Q: What does r²SCAN+rVV10 give for Hg2P2Se5S (space group Cc)?
A: The exothermicity of the O$_{2}$ uptake reaction is 5.73 eV per molecule and the O$_{2}$ mass uptake (step 1) is 4.5 %.

Task: estimate the r²SCAN result for Pd3Se2S4 (space group P21/c) (remark: the crystal is unstable).
Answer: exothermicity of the O$_{2}$ uptake reaction 3.06 eV per molecule